Simulation summary

compound & case & theory & remark & activation barrier (from the adsorbed state) [eV] & transition-state energy (relative to the separated reactants) [eV] & reverse barrier (from the adsorbed products) [eV] & overall barrier (largest rise from any state to a later one, desorption included) [eV] \\
\hline
α-cristobalite SiO2(101) with 4.9 single Si-OH groups per nm² & reaction O-Si(SiCl3)Cl2* + H2O + H2O → O-Si(SiCl3)Cl(OH)* + HCl + H2O (co-reactant's ligand exchange; following O-H* + Si2Cl6 → O-Si(SiCl3)Cl2* + HCl; the grafted Si is bonded to one O of the surface; SiCl3 = trichlorosilyl), 1.63 nm² cell & ωB97M-V//r2SCAN+rVV10 with a CCSD(T) cluster correction & r2SCAN+rVV10 missed its lab check on barriers & 0.78 & -0.31 & 0.34 & 1.12 \\